Computed values

Q: What does r2SCAN+rVV10 give for the band of the wag of BH2 bonded to Si (one mode per cell) at the reacting site after the step BH3(g) → BH2* + H* (at two neighbouring top atoms (bare Si and bare Si)) on otherwise H-covered Si(111) (1.2 nm² cell) (remark: the product may have lower forms)?
A: The harmonic wavenumber is 878 1/cm and the harmonic frequency with H replaced by D is 699 1/cm.

Q: What does G0W0@ωB97X-D3(BJ)//ωB97X-D3(BJ) give for gaseous RhMeCl2 (name: dichloro(methyl)rhodium) (remark: not checked against measurements; a ground state's spin is unsure)?
A: The IE of occupied level 13, numbered from the top with degenerate levels merged is 12.9 eV, the IE of occupied level 14, numbered from the top with degenerate levels merged is 13.6 eV, the IE of occupied level 15, numbered from the top with degenerate levels merged is 13.7 eV, the IE of occupied level 16, numbered from the top with degenerate levels merged is 14.3 eV, the IE of occupied level 17, numbered from the top with degenerate levels merged is 14.8 eV and the IE of occupied level 18, numbered from the top with degenerate levels merged is 15.5 eV.